{"compound": "WCl4", "space_group": "Fdd2, orthorhombic", "method": "r2SCAN+U+rVV10", "E_form [eV/atom]": -0.96, "observed": "WCl4 (C2/m): formation enthalpy -443.1 kJ/mol (298 K)"}
{"compound": "Ni2MnTeO6", "space_group": "R3, rhombohedral", "method": "r2SCAN+U", "calculated band-gap energy [eV]": 1.55}
{"compound": "Co2F3", "space_group": "C2/c, monoclinic", "method": "r2SCAN+U", "mean atomic volume [Å³ per atom]": 11.7}
{"compound": "SrCaCo2O5", "space_group": "P1", "method": "r2SCAN+U", "highest magnetic moment on any atom [μB]": 2.81, "μ_0M_s [T]": 0.10, "energy gain of the FM state over the most stable alternative spin configuration [meV per magnetic atom]": -65}